Calculated properties

We ran DFT (r2SCAN) on a Ga atom (bonded to 4 O; 3.90 Å from the defect) at interstitial H (charge -1; as a hydroxyl; nearest metals Zn at 2.5 Å, Zn at 2.6 Å, Ga at 2.7 Å, Zn at 2.8 Å and Ga at 3.2 Å) in amorphous InGaZnO4 (cooled at 3 K/ps) (remark: not checked against measurements; a learned potential made the glass; metals trap two of the electrons, and in HSE06 such forms are almost never as stable as charge +1; includes a lasting rearrangement of the glass; without the cell's charged background, about 0.2 eV higher per unit of positive charge; with the core hole its sign may differ) and found that its initial-state Ga 1s binding-energy shift (relative to its element's mean in the defect-free film) is 0.12 eV and its initial-state Ga 1s binding-energy shift (relative to the same atom without the defect) is 0.22 eV.
When a Ga atom (bonded to 4 O; 3.76 Å from the defect) at an O vacancy holding one H (charge +1; as H on metal; the missing O was bonded to 3 Ga; nearest metals Ga at 1.7 Å, Ga at 1.8 Å, Ga at 2.4 Å, Ga at 3.0 Å and Ga at 3.1 Å) in amorphous-phase Ga₂O₃ is calculated with DFT (r2SCAN) (remark: not checked against measurements; a learned potential made the glass; includes a lasting rearrangement of the glass; without the cell's charged background, about 0.2 eV higher per unit of positive charge; with the core hole its sign may differ), the initial-state Ga 1s binding-energy shift (relative to its element's mean in the defect-free film) is 0.13 eV and the initial-state Ga 1s binding-energy shift (relative to the same atom without the defect) is 0.09 eV.
When a Ga atom (neighbours O at 1.85, 1.86 and 1.86 Å; H at 1.61 Å; nearest metal Ga at 3.08 Å; 1.61 Å from the defect) at an O vacancy holding one H (charge +1; as H on metal; the missing O was bonded to 1 In, 2 Ga and 1 Zn; nearest metals Ga at 2.0 Å, Ga at 2.2 Å, Zn at 2.2 Å, In at 2.6 Å and Ga at 2.9 Å) in amorphous In-Ga-Zn-O (In:Ga:Zn = 2:3:1) is calculated with DFT (r2SCAN) (remark: not checked against measurements; a learned potential made the glass; includes a lasting rearrangement of the glass; without the cell's charged background, about 0.2 eV higher per unit of positive charge; with the core hole its sign may differ), the initial-state Ga 1s binding-energy shift (relative to its element's mean in the defect-free film) is 0.34 eV and the initial-state Ga 1s binding-energy shift (relative to the same atom without the defect) is 0.23 eV.
When a Ga atom (bonded to 4 O; 2.77 Å from the defect) at an O vacancy (charge +2; the missing O was bonded to 1 Ga and 3 Zn; nearest metals Zn at 1.9 Å, Zn at 2.4 Å, Ga at 2.8 Å, Zn at 3.0 Å and Zn at 3.1 Å) in amorphous In-Ga-Zn-O (In:Ga:Zn = 1:3:6) is calculated with DFT (r2SCAN) (remark: not checked against measurements; a learned potential made the glass; without the cell's charged background, about 0.2 eV higher per unit of positive charge; with the core hole its sign may differ), the initial-state Ga 1s binding-energy shift (relative to its element's mean in the defect-free film) is 0.15 eV and the initial-state Ga 1s binding-energy shift (relative to the same atom without the defect) is 0.27 eV.